Formula, Symmetry, System, Method, Remark, Result
alpha-Si3N4, -, "Br substituting for N, Wyckoff 6c, CN = 3 (Si), d_avg = 1.73 Å, μi = μi(elemental phase)", r2SCAN with HSE06 band edges, not converged with the cell's size; not checked against measurements, "defect formation energy with EF halfway between the VBM and CBM 7.88 eV; energetically most favorable charge state, Fermi level halfway between VBM and CBM 0.00 e"
α-Mg, -, -, RPBE + Boltzmann transport with electron-phonon scattering, -, "phonon-limited electrical resistivity along a at 295 K 4.31 μΩ·cm; ρc(295 K), phonon-limited 3.61 μΩ·cm; phonon-limited electrical resistivity at 295 K from the direction-averaged conductivity 4.05 μΩ·cm; electron mean free path λ at 295 K, from the ρλ product and the phonon-limited resistivity 23.8 nm"
homogeneous gas-phase silylation step SiH2I2 + Si2H6 → SiH3SiH2I + SiH3I, -, -, PBE0-D3(BJ)//ωB97X-D3(BJ), not checked against measurements, "enthalpy of activation at 298 K (singlet pathway, from separated reactants) 190.3 kJ mol⁻¹"
low-density amorphous InGaZnO4 (5.24 g/cm³), -, "O atom (bonded to 3 In; 2.73 Å from the defect) at interstitial H (charge -1; as H on metal; nearest metals Ga at 1.6 Å, Zn at 2.4 Å, Zn at 2.4 Å, Zn at 2.8 Å and In at 3.0 Å)", DFT (r2SCAN), such values missed their lab check; a learned potential made the glass; usually not the lowest form at this charge, NQCC C_Q for ¹⁷O 2.62 MHz; EFG tensor asymmetry 0.78
rutile TiO2, -, "Cu substituting for Ti, charge -2, spin 1/2, about C2h symmetry, nucleus: O with 2 Ti at 1.85 Å and 1 Cu at 2.09 Å, 2.09 Å from the atom with the most spin, mean of 2 alike", PBEsol on HSE06 geometries, -, ¹⁷O A_iso -6.04 MHz; electron–nuclear dipolar coupling constant T for ¹⁷O (A∥ = A_iso + 2T) -2.16 MHz; ¹⁷O CQ -1.99 MHz; integrated spin magnetization in the atom's Voronoi volume 0.009 electrons
Cl atom adsorbed on Mo(110) at a C precoverage of 5.3 nm⁻², -, surface cell area 1.12 nm², rev-vdW-DF2, the surface itself rearranges; the layer has a lower arrangement that the search missed, Bader charge on the adsorbate (net) -0.57 e; adsorbate-induced work function change -0.14 eV; ω_max of the adsorbate (harmonic) 260 cm-1
surface reaction NH2* → NH* + H* on the Si-terminated IrSi(011) surface (axes b < a < c), -, -, rev-vdW-DF2, not checked against measurements, reaction energy with each species adsorbed separately 1.06 eV
near-interface O vacancy in GeO2/Ge(001), -, "0.6 Å into the amorphous GeO2 from interface 1, total charge 0, reaction: Ge-Ge + H2 → Ge-H + H-Ge", RPBE + transition-state theory with a kT/h prefactor, one path at one site in one model; the bonds that change differ from those named; may include a change elsewhere in the stack; not checked against measurements, "common logarithm of the forward rate coefficient in s⁻¹, with zero-point correction, at 125 °C 3.3; common logarithm of the forward rate coefficient in s⁻¹, with zero-point correction, at 400 °C 7.5; log10 of the ZPE-corrected reverse rate constant in s⁻¹ at 125 °C -1.9; log10 of the ZPE-corrected reverse rate constant in s⁻¹ at 400 °C 4.4"
"(101) surface of α-cristobalite SiO2 with 4.9 single silanols per nm², after replacing 4.9 OH per nm² with F", -, "removal of one surface atom as SiF4(g), 1.63 nm² surface cell", RPBE//r2SCAN+rVV10, not checked against measurements; an upper bound, "lowest removal energy found among the sites, with any ligands supplied by the surface 10.10 eV"
amorphous MoO3 with 4.1 OH per nm² (a model of molybdenum's native oxide), -, "reaction MoCl5 → MoCl4* + Cl* at a full inhibitor layer of aniline (bound by aniline + OH* → C6H6N* + H2O; 2.7 per nm²), 1.46 nm² cell, gas at 10 Pa", transition-state theory on rev-vdW-DF2//r2SCAN+rVV10, "not checked against measurements; a structure isn't fully relaxed; from a constrained structure, not a true saddle; one patch of a glass that a learned potential made; the product can fall back, so it assumes a further step that takes 1 s; with estimated vibrations", "log₁₀ of the net reaction rate per surface site (s⁻¹) at 250 °C, side reactions ignored -6.6; log₁₀ of the net reaction rate per surface site (s⁻¹) at 400 °C, side reactions ignored -8.2; log₁₀ of the net reaction rate per surface site (s⁻¹) at 550 °C, side reactions ignored -9.1"
amorphous InGaZnO_x (In/Ga/Zn molar ratio 4/2/3), -, "O atom (bonded to 3 In and 1 Zn; 3.11 Å from the defect) at an O vacancy (charge +2; the missing O was bonded to 2 In, 1 Ga and 1 Zn; nearest metals Ga at 2.0 Å, In at 2.1 Å, In at 2.5 Å, Zn at 2.6 Å and Zn at 3.2 Å)", LAK on r2SCAN geometries, such values missed their lab check; a learned potential made the glass, NQCC C_Q for ¹⁷O -1.70 MHz
(100) surface of β-ZrF4, -, "reaction Zr(dmae)* + 3 F* → Zr vacancy + ZrF3(dmae)(g) (dmae = 2-dimethylaminoethoxide) at a top Zr atom (originally bonded to 6 F), 1.54 nm² surface cell", r2SCAN+rVV10, not checked against measurements, desorption energy (E_des) of the etch product 4.28 eV
monoclinic HfO2, -, "B substituting for O, at the 4e position, surrounded by 3 hafnium and 1 oxygen atoms averaging 2.19 Å away", hybrid DFT (HSE06), -, dNN(B–O) at q = 0 1.49 Å; off-center displacement of B (charge state 0) 1.18 Å; dNN(B–O) at q = -1 1.57 Å; off-center displacement of B (charge state -1) 1.17 Å; dNN(B–Hf) at q = -3 2.15 Å; off-center displacement of B (charge state -3) 0.95 Å
"Si(100) 2×1 with each dimer OH-capped on one atom and H-capped on the other, the OH-capped atoms all on the same side of the row", -, "etch step (*Si)2(*SiH)Si(OH) + H2O(g) + H2O(g) → (*Si)2Si(OH)2 + *SiH2 + H2O(g) (H2O breaking the Si-Si dimer bond, with a second H2O as the proton's relay), 1.18 nm² surface cell", HSE06-D3(BJ)//r2SCAN+rVV10, r2SCAN+rVV10 missed its lab check on barriers; a higher saddle may lie on the way, reaction barrier with respect to the adsorbed reactant 1.72 eV; transition state energy with respect to the separated reactants 0.38 eV; ETS − E_products(ads) 1.58 eV
gaseous SnMe2Cl2⁻, -, "doublet, anion of: dichlorodimethyltin", ωB97X-D3(BJ), -, Hirshfeld charge of the tin atom 0.29 e; Hirshfeld charge on each CH3 ligand -0.20 e; q_Hirshfeld per Cl atom -0.45 e; spin population (Hirshfeld) of the tin atom 0.58; Hirshfeld spin density on each methyl ligand 0.08; Hirshfeld spin population per Cl atom 0.13
amorphous In-Ga-Zn oxide (In:Ga:Zn = 2:1:1), -, "O atom (bonded to 2 In and 1 Ga; 2.74 Å from the defect) at an O vacancy (charge 0; the missing O was bonded to 2 Ga and 1 Zn; nearest metals Zn at 1.5 Å, Ga at 1.6 Å, Ga at 2.3 Å, Ga at 2.5 Å and Ga at 3.4 Å)", DFT (r2SCAN), not checked against measurements; a learned potential made the glass; with the core hole its sign may differ, "O 1s BE shift (initial state only) vs. mean O BE of the defect-free film -0.33 eV; O 1s binding energy shift without final-state effects, relative to the same atom in the absence of the defect 0.31 eV"
HfO2 (polar orthorhombic Pca2₁) doped with Ba on 3.12% of the cation sublattice and charge-balanced by vacancies on 1.56% of O sites, -, "(111) film, +1% biaxial strain, Hf31BaO63 SQS cell, homogeneous polarization switching via the tetragonal phase", DFT (PBEsol), the same calculation in r2SCAN+rVV10 missed its lab check; the tetragonal structure is distorted; real films switch at far lower fields, "homogeneous-switching coercive field from the path's steepest slope, forward 18.7 MV/cm; Ec,int from the path's maximum slope, backward direction 9.1 MV/cm"
AlN, -, "Si in an interstitial position, lowest-energy structure on the migration pathway", DFT (PBEsol), depends on the cell's size; a rival form or path lies close; not checked against measurements, "lowest principal value of the elastic dipole tensor for q = +4, EF = E_VBM (positive = expansive) -2.7 eV; middle eigenvalue of the elastic dipole tensor, charge state +4, EF at the valence band maximum (positive for lattice expansion) -0.5 eV; highest principal component of the elastic dipole tensor, P_max (charge state +4, Fermi level at the valence band maximum, positive for expansion of the host) 29.8 eV"
"reaction SiH3N(CH3)2(a) → SiH2N(CH3)2(a) + H(a) on δ-Ni2Si(100), Ni termination, b < a < c axis convention", -, -, RPBE//rev-vdW-DF2, it probably has a faster way to split, activation barrier relative to the adsorbed reactant 0.07 eV; transition-state energy referenced to the vapour-phase reactant -1.07 eV
4H-SiC, P63mc, "Al on Si's site next to interstitial O, 4H polytype, charge -1, Cs symmetry, atom: the defect's O, with 1 C, 1 Si and 1 Al as neighbours", DFT (r2SCAN), -, "largest principal self-force constant with all other atoms frozen 66.0 eV/Å²; intermediate principal value of the onsite force-constant tensor Φii (all other atoms clamped) 14.4 eV/Å²; on-site IFC (softest axis, other atoms fixed) 2.77 eV/Å²"
α-AlF3(01-12) at its fivefold site, -, "ligand transfer F* + Si(CH3)4 → CH3* + SiF(CH3)3, which hands CH3 to a top Al atom (originally bonded to 5 F), 1.92 nm² cell", ωB97M-V//r2SCAN+rVV10, r2SCAN+rVV10 missed its lab check on barriers, reaction barrier with respect to the adsorbed reactant 1.20 eV; transition state energy with respect to the separated reactants 0.31 eV; ETS − E_products(ads) 0.94 eV; overall barrier including desorption (largest rise from any state to a later one) 2.04 eV
cyclic CH2CH2CH2CH2CH2 adsorbed on the Rh(111) surface, -, -, r2SCAN+rVV10//rev-vdW-DF2, the same calculation in rev-vdW-DF2 missed its lab check; the slab's lower magnetic state isn't used, "adsorption energy ΔE_ads (exothermic negative) -0.81 eV; E_f (vs. CH4(g), H2(g)) 3.11 eV"
Hf(NH2)Br(a) → Hf(NH)Br(a) + H(a) on HfN(100)-Hf/N, -, -, r2SCAN+rVV10//rev-vdW-DF2, "the same calculation in rev-vdW-DF2 missed its lab check; the program warned about an electronic state; the barrier may be too low, as DFT didn't follow the whole path", activation barrier relative to the adsorbed reactant 0.81 eV
"ClF3 on fluorinated α-Al2O3(0001), bridging F density 15.3 × 10¹⁴ cm⁻²", -, "undissociated, 0.73 molecules/nm²", r2SCAN+rVV10, -, "d_min(Cl_ads···F_surf), nonbonded 2.98 Å; largest Δd(Cl-F) on adsorption 0.007 Å"